Relaxed structures from a DFT study of these cases:
- a 2-atom Pt cluster on monolayer MoSe2
- a single Pt adatom on monolayer MoSe2
- a 3-atom Pt cluster on monolayer MoSe2
- a 4-atom Pt cluster on monolayer MoSe2
- a 5-atom Pt cluster on monolayer MoSe2
- a 6-atom Pt cluster on monolayer MoSe2

They can include metastable forms and reference structures, such as a clean host or a free molecule. Learned potentials proposed many of the starting structures, and made any amorphous part.

A slab (Mo16PtSe32), relaxed in r2SCAN+rVV10:
49
Lattice="13.2152 0 0 6.6076 11.4447 0 0 0 21.8" pbc="T T F"
Se 8.259 0.947 1.98
Se 4.954 0.955 1.994
Se 11.566 0.955 1.993
Se 6.6 3.812 1.977
Se 9.919 3.812 1.976
Se 4.949 6.671 1.977
Se 8.26 6.676 1.977
Se 11.569 6.67 1.977
Se 14.868 6.674 1.994
Se 6.609 9.545 1.976
Se 9.909 9.545 1.976
Se 13.222 9.541 1.98
Se 16.513 9.54 1.98
Se 1.651 0.994 2.071
Se 3.269 3.795 2.071
Se 13.25 3.794 2.071
Mo 6.609 -0.001 3.645
Mo 9.911 -0.001 3.645
Mo 8.26 2.863 3.629
Mo 6.607 5.722 3.634
Mo 9.911 5.722 3.635
Mo 4.957 8.583 3.629
Mo 8.259 8.584 3.634
Mo 11.562 8.583 3.628
Mo 14.867 8.585 3.646
Mo 4.982 2.852 3.661
Mo 11.537 2.852 3.661
Mo 13.21 5.75 3.661
Mo 16.524 5.75 3.661
Mo 9.932 11.427 3.661
Mo 19.802 11.427 3.661
Mo 1.652 2.861 3.763
Se 4.968 0.946 5.315
Se 11.551 0.947 5.315
Se 8.26 0.956 5.294
Se 6.638 3.82 5.299
Se 9.881 3.819 5.299
Se 4.975 6.7 5.299
Se 8.259 6.676 5.289
Se 11.545 6.701 5.298
Se 14.867 6.69 5.315
Se 6.596 9.509 5.299
Se 9.923 9.508 5.298
Se 13.212 9.536 5.294
Se 16.522 9.536 5.294
Se 1.652 0.758 5.401
Se 3.472 3.912 5.402
Se 13.046 3.913 5.401
Pt 1.651 2.861 6.529

A slab (Mo16PtSe32), relaxed in PBEsol:
49
Lattice="13.0708 0 0 6.5354 11.3196 0 0 0 21.5617" pbc="T T F"
Se 4.897 0.946 1.947
Se 8.169 0.938 1.931
Se 11.441 0.946 1.948
Se 6.526 3.77 1.93
Se 9.813 3.769 1.93
Se 4.894 6.597 1.93
Se 8.169 6.603 1.929
Se 11.445 6.597 1.93
Se 14.704 6.597 1.947
Se 6.537 9.443 1.93
Se 9.802 9.443 1.93
Se 13.074 9.435 1.931
Se 16.334 9.436 1.931
Se 1.634 0.989 2.03
Se 3.228 3.75 2.03
Se 13.111 3.751 2.03
Mo 6.536 -0.001 3.601
Mo 9.802 -0.001 3.602
Mo 4.928 2.82 3.622
Mo 8.169 2.832 3.586
Mo 11.411 2.82 3.623
Mo 6.535 5.66 3.593
Mo 9.803 5.66 3.592
Mo 13.066 5.688 3.623
Mo 16.343 5.688 3.622
Mo 4.903 8.489 3.587
Mo 8.169 8.49 3.593
Mo 11.436 8.489 3.587
Mo 14.705 8.491 3.6
Mo 9.825 11.302 3.623
Mo 19.584 11.302 3.623
Mo 1.634 2.83 3.735
Se 4.916 0.935 5.281
Se 8.169 0.946 5.257
Se 11.423 0.935 5.281
Se 6.568 3.779 5.265
Se 9.77 3.78 5.265
Se 4.923 6.629 5.265
Se 8.17 6.603 5.254
Se 11.415 6.628 5.265
Se 14.705 6.62 5.281
Se 6.524 9.401 5.265
Se 9.814 9.402 5.265
Se 13.069 9.432 5.257
Se 16.34 9.431 5.257
Se 1.634 0.735 5.37
Se 3.448 3.877 5.369
Se 12.891 3.877 5.37
Pt 1.634 2.83 6.493

A slab (Mo16PtSe32), relaxed in rev-vdW-DF2:
49
Lattice="13.2148 0 0 6.6074 11.4444 0 0 0 21.7994" pbc="T T F"
Se 8.259 0.948 1.963
Se 4.952 0.956 1.978
Se 11.567 0.956 1.978
Se 6.599 3.811 1.96
Se 9.919 3.812 1.96
Se 4.948 6.67 1.96
Se 8.26 6.676 1.961
Se 11.569 6.669 1.96
Se 14.867 6.673 1.978
Se 6.61 9.546 1.96
Se 9.908 9.546 1.96
Se 13.222 9.54 1.963
Se 16.512 9.539 1.963
Se 1.652 0.997 2.061
Se 3.266 3.793 2.061
Se 13.252 3.793 2.061
Mo 6.608 0 3.643
Mo 9.91 0 3.642
Mo 8.259 2.863 3.627
Mo 6.607 5.722 3.632
Mo 9.911 5.722 3.634
Mo 4.957 8.582 3.626
Mo 8.259 8.584 3.634
Mo 11.562 8.582 3.625
Mo 14.867 8.584 3.644
Mo 4.984 2.851 3.662
Mo 11.535 2.851 3.662
Mo 13.21 5.751 3.661
Mo 16.524 5.751 3.662
Mo 9.934 11.425 3.662
Mo 19.8 11.425 3.662
Mo 1.652 2.861 3.775
Se 4.968 0.946 5.33
Se 11.55 0.946 5.33
Se 8.26 0.957 5.307
Se 6.641 3.821 5.314
Se 9.878 3.819 5.315
Se 4.977 6.702 5.314
Se 8.258 6.676 5.304
Se 11.543 6.703 5.314
Se 14.866 6.69 5.33
Se 6.595 9.505 5.314
Se 9.925 9.505 5.314
Se 13.211 9.535 5.307
Se 16.522 9.536 5.307
Se 1.652 0.747 5.417
Se 3.483 3.918 5.417
Se 13.036 3.919 5.417
Pt 1.652 2.861 6.567

A slab (Mo16Pt2Se32), relaxed in r2SCAN+rVV10:
50
Lattice="13.2152 0 0 6.6076 11.4447 0 0 0 21.8" pbc="T T F"
Se 4.962 0.949 1.995
Se 1.657 0.957 1.99
Se 8.243 0.958 1.986
Se 11.573 0.965 1.968
Se 3.303 3.823 1.995
Se 6.606 3.814 1.988
Se 9.907 3.815 1.986
Se 13.22 3.821 1.983
Se 4.95 6.66 1.987
Se 8.257 6.672 1.986
Se 11.563 6.676 1.997
Se 6.622 9.54 1.969
Se 9.919 9.539 1.983
Se 14.86 6.696 2.054
Se 13.229 9.521 2.054
Se 16.498 9.525 2.066
Mo -0.001 -0.001 3.639
Mo 9.924 0.065 3.643
Mo 4.955 2.861 3.647
Mo 8.255 2.86 3.647
Mo 11.571 2.862 3.635
Mo 14.866 2.863 3.648
Mo 6.604 5.719 3.647
Mo 9.908 5.72 3.645
Mo 5.018 8.563 3.644
Mo 8.264 8.59 3.635
Mo 9.912 11.442 3.648
Mo 6.603 0.012 3.672
Mo 3.312 5.713 3.672
Mo 13.197 5.701 3.664
Mo 11.536 8.579 3.664
Mo 14.84 8.567 3.727
Se 1.649 0.952 5.299
Se 4.941 0.969 5.314
Se 8.264 0.967 5.315
Se 11.579 0.976 5.308
Se 3.309 3.795 5.314
Se 6.608 3.815 5.304
Se 9.912 3.813 5.297
Se 13.205 3.792 5.311
Se 4.969 6.674 5.316
Se 8.259 6.678 5.297
Se 11.547 6.667 5.314
Se 6.635 9.54 5.308
Se 9.887 9.54 5.311
Se 16.665 9.623 5.257
Se 14.848 6.527 5.404
Se 13.079 9.595 5.403
Pt 14.968 8.638 6.59
Pt 17.109 9.89 7.482

A slab (Mo16Pt2Se32), relaxed in r2SCAN+rVV10:
50
Lattice="13.2152 0 0 6.6076 11.4447 0 0 0 21.8" pbc="T T F"
Se 4.929 0.97 1.944
Se 13.216 9.507 1.944
Se 1.636 0.957 1.957
Se 3.324 3.824 1.983
Se 13.221 3.818 1.968
Se 4.968 6.683 2.003
Se 8.247 6.668 1.99
Se 11.558 6.661 1.957
Se 14.885 6.689 1.983
Se 6.594 9.53 1.99
Se 9.892 9.526 1.954
Se 11.543 0.947 2.054
Se 8.273 0.962 2.089
Se 6.644 3.805 2.051
Se 9.895 3.801 2.054
Se 16.528 9.574 2.051
Mo 3.29 0.001 3.604
Mo 1.662 2.865 3.625
Mo 3.311 5.727 3.649
Mo 13.223 5.73 3.625
Mo 9.917 5.754 3.647
Mo 8.254 8.581 3.638
Mo 11.557 8.571 3.604
Mo 6.638 11.434 3.648
Mo 13.119 11.389 3.602
Mo 4.951 2.854 3.654
Mo 8.254 2.881 3.737
Mo 11.605 2.885 3.666
Mo 6.606 5.731 3.675
Mo 4.963 8.577 3.675
Mo 14.859 8.583 3.654
Mo 16.534 11.43 3.738
Se 8.051 0.833 5.305
Se 4.904 0.932 5.282
Se 1.68 0.956 5.285
Se 3.296 3.813 5.299
Se 13.271 3.847 5.296
Se 4.95 6.673 5.328
Se 8.268 6.692 5.311
Se 11.58 6.699 5.285
Se 14.862 6.67 5.299
Se 6.625 9.536 5.311
Se 9.913 9.538 5.267
Se 13.17 9.503 5.282
Se 11.723 1.029 5.371
Se 6.522 3.868 5.417
Se 10.056 3.915 5.371
Se 16.522 9.438 5.416
Pt 9.869 0.212 6.633
Pt 8.419 2.721 6.633

A slab (Mo16Pt2Se32, net moment 2 μB), relaxed in r2SCAN+rVV10:
50
Lattice="13.2152 0 0 6.6076 11.4447 0 0 0 21.8" pbc="T T F"
Se 11.574 0.95 1.981
Se 8.249 0.95 1.981
Se 3.304 3.813 1.985
Se 6.599 3.808 1.981
Se 9.912 3.815 1.985
Se 13.224 3.807 1.982
Se 4.953 6.678 1.977
Se 8.262 6.687 1.981
Se 11.561 6.688 1.982
Se 14.87 6.678 1.978
Se 6.609 9.538 1.985
Se 13.214 9.538 1.985
Se 16.519 9.534 1.977
Se 1.694 0.928 2.07
Se 4.913 0.929 2.07
Se 9.911 9.587 2.07
Mo 9.911 -0.001 3.631
Mo 8.256 2.859 3.64
Mo 11.567 2.859 3.64
Mo 3.304 5.724 3.64
Mo 6.607 5.723 3.631
Mo 9.911 5.727 3.64
Mo 13.216 5.723 3.631
Mo 4.954 8.582 3.64
Mo 14.869 8.583 3.64
Mo 4.946 2.886 3.657
Mo 14.878 2.886 3.657
Mo 8.233 8.58 3.657
Mo 11.59 8.58 3.657
Mo 13.232 11.424 3.657
Mo 19.806 11.424 3.657
Mo 3.304 0 3.791
Se 8.282 0.953 5.3
Se 11.541 0.953 5.3
Se 3.304 3.837 5.322
Se 6.618 3.835 5.3
Se 9.911 3.815 5.293
Se 13.205 3.834 5.299
Se 4.956 6.676 5.293
Se 8.247 6.657 5.3
Se 11.575 6.658 5.299
Se 14.868 6.676 5.292
Se 6.588 9.526 5.322
Se 13.235 9.526 5.322
Se 16.519 9.537 5.293
Se 1.519 1.03 5.389
Se 5.089 1.031 5.389
Se 9.911 9.383 5.389
Pt 3.304 -0.001 6.736
Pt 9.917 11.437 9.091

A slab (Mo16Pt2Se32), relaxed in PBEsol:
50
Lattice="13.0708 0 0 6.5354 11.3196 0 0 0 21.5617" pbc="T T F"
Se 1.64 0.947 1.944
Se 4.908 0.938 1.948
Se 8.15 0.948 1.937
Se 11.449 0.956 1.918
Se 3.266 3.782 1.948
Se 6.533 3.772 1.94
Se 9.8 3.775 1.939
Se 13.076 3.781 1.938
Se 4.896 6.585 1.938
Se 8.168 6.599 1.939
Se 6.552 9.437 1.919
Se 9.813 9.434 1.938
Se 11.439 6.605 1.953
Se 14.697 6.626 2.013
Se 13.087 9.415 2.013
Se 16.313 9.418 2.024
Mo 6.532 0.013 3.633
Mo 9.815 0.069 3.599
Mo 4.901 2.83 3.605
Mo 8.165 2.829 3.605
Mo 11.444 2.83 3.594
Mo 14.703 2.832 3.608
Mo 13.053 5.639 3.627
Mo 3.277 5.65 3.633
Mo 6.532 5.657 3.605
Mo 9.8 5.658 3.606
Mo 4.967 8.466 3.6
Mo 8.172 8.496 3.594
Mo 11.41 8.485 3.627
Mo 9.804 11.317 3.609
Mo 19.603 11.318 3.598
Mo 14.676 8.473 3.699
Se 16.491 9.522 5.207
Se 1.63 0.941 5.265
Se 4.886 0.96 5.28
Se 8.176 0.958 5.281
Se 11.452 0.963 5.277
Se 13.059 3.747 5.278
Se 3.274 3.751 5.28
Se 6.537 3.774 5.268
Se 9.804 3.771 5.262
Se 4.917 6.602 5.281
Se 8.168 6.606 5.262
Se 11.421 6.594 5.283
Se 6.56 9.437 5.277
Se 9.775 9.436 5.279
Se 14.688 6.441 5.374
Se 12.924 9.499 5.373
Pt 14.804 8.544 6.555
Pt 16.954 9.8 7.424

A slab (Mo16Pt2Se32), relaxed in rev-vdW-DF2:
50
Lattice="13.2148 0 0 6.6074 11.4444 0 0 0 21.7994" pbc="T T F"
Se 4.963 0.948 1.978
Se 1.657 0.956 1.973
Se 8.242 0.958 1.969
Se 11.573 0.965 1.951
Se 3.304 3.825 1.978
Se 6.606 3.814 1.971
Se 9.908 3.815 1.969
Se 13.219 3.821 1.966
Se 4.95 6.659 1.97
Se 8.257 6.673 1.969
Se 11.565 6.677 1.981
Se 14.86 6.699 2.044
Se 6.622 9.54 1.951
Se 9.919 9.538 1.966
Se 13.232 9.52 2.044
Se 16.494 9.523 2.058
Mo 9.924 0.068 3.643
Mo 4.955 2.861 3.645
Mo 8.255 2.86 3.645
Mo 11.57 2.861 3.634
Mo 14.865 2.863 3.646
Mo 6.604 5.719 3.646
Mo 9.908 5.721 3.643
Mo 5.021 8.56 3.643
Mo 8.263 8.59 3.634
Mo 9.912 11.442 3.647
Mo 19.82 11.443 3.638
Mo 6.604 0.013 3.673
Mo 3.313 5.712 3.673
Mo 13.196 5.7 3.664
Mo 11.535 8.579 3.664
Mo 14.837 8.566 3.741
Se 1.649 0.952 5.314
Se 4.939 0.971 5.329
Se 8.265 0.969 5.331
Se 11.579 0.977 5.323
Se 3.31 3.792 5.329
Se 6.608 3.815 5.318
Se 9.912 3.814 5.311
Se 13.205 3.789 5.326
Se 4.971 6.674 5.332
Se 8.259 6.677 5.311
Se 11.546 6.666 5.329
Se 6.636 9.54 5.324
Se 9.884 9.541 5.326
Se 16.67 9.625 5.267
Se 14.848 6.515 5.421
Se 13.068 9.601 5.42
Pt 14.962 8.635 6.63
Pt 17.124 9.897 7.516

A slab (Mo16Pt2Se32, net moment 2 μB), relaxed in PBEsol:
50
Lattice="13.0708 0 0 6.5354 11.3196 0 0 0 21.5617" pbc="T T F"
Se 8.156 0.939 1.935
Se 11.45 0.939 1.935
Se 3.268 3.77 1.937
Se 6.525 3.764 1.935
Se 9.803 3.773 1.939
Se 13.082 3.764 1.935
Se 4.899 6.605 1.927
Se 8.172 6.617 1.935
Se 11.434 6.617 1.935
Se 14.707 6.605 1.927
Se 6.538 9.435 1.937
Se 13.068 9.435 1.937
Se 16.338 9.43 1.927
Se 1.682 0.915 2.029
Se 4.853 0.915 2.029
Se 9.803 9.489 2.029
Mo 8.165 2.827 3.598
Mo 11.442 2.827 3.598
Mo 4.889 2.855 3.619
Mo 14.717 2.855 3.619
Mo 3.268 5.662 3.596
Mo 6.534 5.661 3.588
Mo 9.803 5.665 3.598
Mo 13.072 5.661 3.588
Mo 4.9 8.489 3.596
Mo 8.141 8.488 3.619
Mo 11.465 8.488 3.619
Mo 14.706 8.489 3.596
Mo 13.086 11.296 3.619
Mo 16.338 11.318 3.588
Mo 19.591 11.296 3.619
Mo 3.268 0 3.761
Se 8.193 0.943 5.265
Se 11.413 0.943 5.265
Se 3.268 3.8 5.289
Se 6.547 3.794 5.265
Se 9.803 3.773 5.257
Se 13.059 3.794 5.265
Se 4.901 6.604 5.255
Se 8.156 6.583 5.265
Se 11.45 6.583 5.265
Se 14.705 6.604 5.255
Se 6.512 9.419 5.289
Se 13.094 9.419 5.289
Se 16.338 9.432 5.255
Se 1.491 1.026 5.363
Se 5.044 1.026 5.363
Se 9.803 9.268 5.363
Pt 3.268 -0.001 6.695
Pt 9.806 11.315 9.045

A slab (Mo16Pt2Se32, net moment 2 μB), relaxed in rev-vdW-DF2:
50
Lattice="13.2148 0 0 6.6074 11.4444 0 0 0 21.7994" pbc="T T F"
Se 8.248 0.949 1.966
Se 11.575 0.949 1.966
Se 3.304 3.812 1.968
Se 6.598 3.807 1.966
Se 9.911 3.815 1.97
Se 13.224 3.807 1.966
Se 4.954 6.677 1.96
Se 8.261 6.688 1.966
Se 11.561 6.688 1.966
Se 14.869 6.677 1.96
Se 6.609 9.538 1.968
Se 13.213 9.538 1.968
Se 16.518 9.535 1.96
Se 1.696 0.928 2.058
Se 4.911 0.928 2.058
Se 9.911 9.588 2.058
Mo 8.255 2.858 3.639
Mo 11.568 2.858 3.639
Mo 3.304 5.724 3.637
Mo 6.606 5.723 3.63
Mo 9.911 5.728 3.639
Mo 13.216 5.723 3.63
Mo 4.954 8.583 3.637
Mo 14.868 8.583 3.637
Mo 16.518 11.443 3.63
Mo 4.944 2.887 3.658
Mo 14.879 2.887 3.658
Mo 8.23 8.58 3.658
Mo 11.592 8.58 3.658
Mo 13.232 11.421 3.658
Mo 19.805 11.421 3.658
Mo 3.304 0 3.796
Se 8.283 0.953 5.315
Se 11.54 0.953 5.315
Se 3.304 3.84 5.338
Se 6.618 3.836 5.315
Se 9.911 3.815 5.307
Se 13.204 3.835 5.315
Se 4.954 6.677 5.306
Se 8.247 6.656 5.315
Se 11.575 6.656 5.315
Se 14.868 6.677 5.306
Se 6.586 9.524 5.338
Se 13.236 9.525 5.338
Se 16.519 9.536 5.306
Se 1.513 1.034 5.407
Se 5.095 1.034 5.407
Se 9.911 9.376 5.407
Pt 3.304 0 6.774
Pt 9.914 11.441 9.143

A slab (Mo16Pt3Se32), relaxed in r2SCAN+rVV10:
51
Lattice="13.2152 0 0 6.6076 11.4447 0 0 0 21.8" pbc="T T F"
Se 1.606 0.983 1.962
Se 4.954 0.977 2.028
Se 8.289 0.97 1.991
Se 11.555 0.957 1.993
Se 6.601 3.82 2.045
Se 9.916 3.819 1.996
Se 13.226 3.815 2.01
Se 4.944 6.673 2.006
Se 8.26 6.671 1.987
Se 11.571 6.667 2.001
Se 14.879 6.659 2.003
Se 6.598 9.532 1.993
Se 9.903 9.501 1.955
Se 13.23 9.501 1.957
Se 16.52 9.539 1.998
Se 3.321 3.814 2.058
Mo 13.204 0.006 3.644
Mo 8.264 8.576 3.641
Mo 11.567 8.591 3.641
Mo 14.865 8.572 3.646
Mo 9.822 11.398 3.587
Mo 13.271 11.388 3.606
Mo 9.919 0.007 3.661
Mo 4.959 2.9 3.709
Mo 8.284 2.867 3.67
Mo 11.563 2.861 3.657
Mo 14.859 2.852 3.681
Mo 9.911 5.724 3.655
Mo 13.222 5.723 3.664
Mo 16.513 5.731 3.689
Mo 6.619 5.755 3.662
Mo 18.165 8.583 3.655
Se 4.924 0.798 5.136
Se 1.637 0.93 5.305
Se 11.564 0.956 5.318
Se 9.936 3.825 5.324
Se 13.199 3.816 5.324
Se 4.961 6.691 5.327
Se 8.277 6.697 5.319
Se 11.565 6.688 5.305
Se 14.856 6.695 5.33
Se 6.608 9.537 5.298
Se 9.912 9.539 5.32
Se 13.229 9.524 5.301
Se 16.516 9.538 5.31
Se 8.243 0.964 5.355
Se 3.212 3.868 5.432
Se 6.729 3.913 5.383
Pt 5.016 2.641 6.604
Pt 6.896 0.863 7.305
Pt 11.058 11.433 7.254

A slab (Mo16Pt3Se32), relaxed in r2SCAN+rVV10:
51
Lattice="13.2152 0 0 6.6076 11.4447 0 0 0 21.8" pbc="T T F"
Se 4.957 0.943 2.001
Se 1.612 0.959 1.993
Se 8.299 0.959 1.998
Se 11.564 0.955 2.002
Se 9.916 3.817 2.01
Se 13.21 3.817 2.009
Se 3.265 3.852 1.973
Se 6.648 3.853 1.974
Se 4.957 6.678 2
Se 8.263 6.679 2
Se 11.562 6.673 2.011
Se 14.862 6.678 1.998
Se 6.607 9.537 2.005
Se 9.897 9.499 1.998
Se 13.229 9.501 2.002
Se 16.518 9.539 2.006
Mo 4.956 2.959 3.576
Mo 9.832 11.402 3.615
Mo 13.292 11.403 3.621
Mo 9.931 0.006 3.668
Mo 13.2 0.006 3.666
Mo 8.26 2.865 3.665
Mo 11.562 2.857 3.667
Mo 14.866 2.862 3.662
Mo 6.622 5.732 3.659
Mo 9.906 5.724 3.667
Mo 13.219 5.724 3.665
Mo 16.506 5.731 3.657
Mo 4.955 8.583 3.656
Mo 8.255 8.567 3.668
Mo 11.56 8.58 3.671
Mo 14.873 8.565 3.668
Se 4.951 0.986 5.048
Se 11.566 0.959 5.337
Se 3.292 3.834 5.342
Se 6.619 3.834 5.343
Se 9.915 3.819 5.32
Se 13.213 3.818 5.317
Se 4.955 6.679 5.31
Se 8.259 6.67 5.333
Se 11.564 6.665 5.319
Se 14.87 6.668 5.331
Se 6.599 9.533 5.316
Se 16.526 9.533 5.318
Se 1.603 0.972 5.365
Se 8.315 0.975 5.367
Se 9.901 9.484 5.368
Se 13.226 9.479 5.369
Pt 3.577 0.132 6.78
Pt 6.351 0.131 6.764
Pt 4.966 2.508 6.864

A slab (Mo16Pt3Se32, net moment 2 μB), relaxed in r2SCAN+rVV10:
51
Lattice="13.2152 0 0 6.6076 11.4447 0 0 0 21.8" pbc="T T F"
Se 1.652 0.947 2.008
Se 4.963 0.951 1.985
Se 8.259 0.958 1.993
Se 11.556 0.952 1.985
Se 3.301 3.822 2.023
Se 6.614 3.822 1.994
Se 9.905 3.823 1.994
Se 13.217 3.823 2.023
Se 4.959 6.681 1.999
Se 8.26 6.675 2.008
Se 11.561 6.682 2.001
Se 14.866 6.688 1.997
Se 6.606 9.522 1.993
Se 9.915 9.523 1.993
Se 13.214 9.534 2
Se 16.519 9.534 2
Mo 6.609 0.002 3.65
Mo 9.909 0.001 3.649
Mo 9.933 11.425 3.644
Mo 19.802 11.425 3.644
Mo 1.652 2.855 3.669
Mo 4.973 2.854 3.651
Mo 8.259 2.866 3.654
Mo 11.546 2.854 3.651
Mo 6.604 5.722 3.661
Mo 9.915 5.722 3.663
Mo 13.213 5.751 3.66
Mo 16.521 5.751 3.658
Mo 4.958 8.582 3.66
Mo 8.26 8.586 3.661
Mo 11.561 8.583 3.663
Mo 14.867 8.588 3.66
Se 1.652 0.884 5.272
Se 4.961 0.954 5.315
Se 8.26 0.955 5.309
Se 11.558 0.953 5.315
Se 3.343 3.823 5.317
Se 6.612 3.812 5.316
Se 9.907 3.811 5.316
Se 13.176 3.822 5.316
Se 4.958 6.683 5.323
Se 8.258 6.676 5.316
Se 11.56 6.683 5.324
Se 14.868 6.691 5.325
Se 6.605 9.534 5.323
Se 9.913 9.536 5.324
Se 13.216 9.545 5.314
Se 16.519 9.545 5.313
Pt 2.923 2.808 7.375
Pt 13.592 2.807 7.375
Pt 1.65 0.616 7.756

A slab (Mo16Pt3Se32, net moment 2 μB), relaxed in r2SCAN+rVV10:
51
Lattice="13.2152 0 0 6.6076 11.4447 0 0 0 21.8" pbc="T T F"
Se 8.257 0.948 2.026
Se 1.662 0.958 1.993
Se 4.951 0.955 1.996
Se 11.566 0.955 2.018
Se 3.305 3.815 2.006
Se 6.601 3.816 1.995
Se 9.91 3.82 1.988
Se 13.224 3.821 1.993
Se 4.954 6.67 1.995
Se 8.256 6.674 1.994
Se 11.565 6.675 1.997
Se 14.866 6.671 1.996
Se 6.611 9.533 1.988
Se 9.912 9.539 1.997
Se 13.207 9.533 1.992
Se 16.513 9.538 2.026
Mo 11.569 2.891 3.649
Mo 9.91 5.723 3.649
Mo 8.259 8.582 3.649
Mo 6.636 11.434 3.648
Mo 3.304 0.003 3.657
Mo 9.914 0.001 3.682
Mo 4.958 2.858 3.66
Mo 8.257 2.879 3.654
Mo 14.865 2.86 3.659
Mo 6.604 5.72 3.655
Mo 13.218 5.721 3.657
Mo 16.518 5.725 3.66
Mo 4.97 8.572 3.655
Mo 11.559 8.581 3.654
Mo 14.843 8.567 3.655
Mo 13.189 11.432 3.656
Se 1.66 0.954 5.321
Se 4.948 0.952 5.321
Se 8.225 0.983 5.321
Se 11.625 0.989 5.278
Se 3.304 3.815 5.315
Se 6.606 3.821 5.317
Se 9.909 3.824 5.317
Se 13.22 3.822 5.321
Se 4.96 6.672 5.317
Se 8.26 6.677 5.308
Se 11.559 6.675 5.31
Se 14.862 6.67 5.32
Se 6.614 9.53 5.316
Se 9.908 9.534 5.31
Se 13.2 9.528 5.321
Se 16.526 9.492 5.323
Pt 9.235 1.077 7.418
Pt 17.104 10.316 7.423
Pt 11.779 1.069 7.74

A slab (Mo16Pt3Se32), relaxed in r2SCAN+rVV10:
51
Lattice="13.2152 0 0 6.6076 11.4447 0 0 0 21.8" pbc="T T F"
Se 8.265 0.955 1.945
Se 9.913 3.809 1.945
Se 1.675 0.938 2.019
Se 11.587 0.94 1.981
Se 4.921 0.968 1.986
Se 3.292 3.836 2.009
Se 6.583 3.829 1.979
Se 13.227 3.799 1.968
Se 4.932 6.676 2.009
Se 8.23 6.699 1.986
Se 11.556 6.711 2.029
Se 14.866 6.677 2.014
Se 6.632 9.525 2.019
Se 13.181 9.526 2.028
Se 16.539 9.535 1.968
Se 9.945 9.518 2.092
Mo 6.607 0.049 3.611
Mo 9.916 -0.001 3.622
Mo 8.258 2.862 3.605
Mo 11.567 2.858 3.623
Mo 9.868 5.699 3.611
Mo 13.204 5.687 3.634
Mo 14.892 8.611 3.634
Mo 3.331 0.017 3.699
Mo 4.944 2.87 3.652
Mo 14.864 2.861 3.657
Mo 6.594 5.727 3.653
Mo 16.509 5.727 3.689
Mo 8.258 8.551 3.698
Mo 18.17 8.586 3.657
Mo 6.618 11.439 3.664
Mo 11.588 8.569 3.753
Se 1.646 0.968 5.327
Se 4.989 0.981 5.323
Se 8.273 0.981 5.272
Se 11.554 0.959 5.29
Se 3.298 3.813 5.326
Se 6.616 3.81 5.288
Se 9.894 3.789 5.272
Se 13.206 3.795 5.305
Se 11.523 6.465 5.337
Se 8.252 6.634 5.324
Se 4.954 6.682 5.326
Se 14.801 6.714 5.335
Se 6.592 9.535 5.327
Se 16.531 9.555 5.304
Se 13.377 9.677 5.335
Se 9.88 9.555 5.406
Pt 11.699 8.504 6.686
Pt 13.774 7.313 7.474
Pt 12.207 8.233 9.11

A slab (Mo16Pt3Se32), relaxed in r2SCAN+rVV10:
51
Lattice="13.2152 0 0 6.6076 11.4447 0 0 0 21.8" pbc="T T F"
Se 1.651 0.956 2.007
Se 4.945 0.958 1.999
Se 8.252 0.962 2.005
Se 11.576 0.961 1.987
Se 3.303 3.814 2.011
Se 6.599 3.822 1.997
Se 9.92 3.822 1.995
Se 13.217 3.813 2.007
Se 4.958 6.665 1.997
Se 8.26 6.676 2.006
Se 11.566 6.675 2.004
Se 14.865 6.665 1.999
Se 6.618 9.541 1.995
Se 9.912 9.54 2.004
Se 13.206 9.532 1.986
Se 16.523 9.526 2.005
Mo 9.931 0.011 3.638
Mo 8.259 2.89 3.649
Mo 4.98 8.569 3.649
Mo 14.845 8.573 3.647
Mo 13.195 11.43 3.647
Mo 3.302 0.002 3.663
Mo 13.211 0.002 3.66
Mo 1.65 2.86 3.666
Mo 4.958 2.86 3.664
Mo 11.562 2.857 3.66
Mo 6.604 5.721 3.662
Mo 9.915 5.722 3.66
Mo 13.216 5.72 3.663
Mo 16.519 5.726 3.664
Mo 8.261 8.587 3.66
Mo 11.565 8.585 3.658
Se 4.958 0.949 5.321
Se 11.557 0.95 5.321
Se 1.647 0.952 5.321
Se 8.254 0.965 5.271
Se 3.305 3.815 5.321
Se 6.609 3.818 5.321
Se 9.912 3.817 5.319
Se 13.211 3.812 5.321
Se 4.959 6.676 5.321
Se 8.262 6.678 5.316
Se 11.564 6.678 5.318
Se 14.864 6.68 5.321
Se 6.61 9.537 5.319
Se 9.914 9.537 5.318
Se 13.213 9.536 5.319
Se 16.526 9.527 5.271
Pt 8.525 0.608 7.583
Pt 16.352 9.94 7.583
Pt 15.78 11.018 9.716

A slab (Mo16Pt3Se32, net moment 2 μB), relaxed in PBEsol:
51
Lattice="13.0708 0 0 6.5354 11.3196 0 0 0 21.5617" pbc="T T F"
Se 1.634 0.927 1.924
Se 4.921 0.942 1.929
Se 11.417 0.942 1.929
Se 6.546 3.785 1.945
Se 9.793 3.785 1.945
Se 6.529 9.405 1.944
Se 9.809 9.406 1.944
Se 8.169 0.943 1.952
Se 3.28 3.798 1.957
Se 13.058 3.798 1.957
Se 4.896 6.607 1.97
Se 8.169 6.603 1.967
Se 11.443 6.607 1.97
Se 14.704 6.61 1.975
Se 13.072 9.428 1.968
Se 16.337 9.428 1.968
Mo 6.537 0.006 3.616
Mo 9.802 0.006 3.616
Mo 1.634 2.824 3.574
Mo 4.917 2.823 3.599
Mo 8.169 2.834 3.613
Mo 11.421 2.823 3.599
Mo 6.532 5.659 3.627
Mo 9.807 5.659 3.627
Mo 13.07 5.679 3.642
Mo 16.339 5.679 3.642
Mo 4.905 8.489 3.633
Mo 8.169 8.495 3.624
Mo 11.434 8.489 3.633
Mo 14.705 8.494 3.636
Mo 9.824 11.303 3.581
Mo 19.585 11.303 3.581
Se 1.634 0.895 5.204
Se 8.169 0.949 5.281
Se 4.88 0.955 5.286
Se 11.458 0.955 5.286
Se 3.292 3.738 5.274
Se 13.047 3.738 5.274
Se 6.536 3.765 5.279
Se 9.803 3.765 5.279
Se 4.91 6.61 5.301
Se 8.169 6.605 5.286
Se 11.429 6.61 5.302
Se 14.705 6.619 5.308
Se 13.068 9.447 5.291
Se 16.341 9.447 5.29
Se 6.545 9.451 5.293
Se 9.793 9.452 5.293
Pt 2.915 2.345 7.166
Pt 13.428 2.347 7.167
Pt 1.635 0.171 7.602
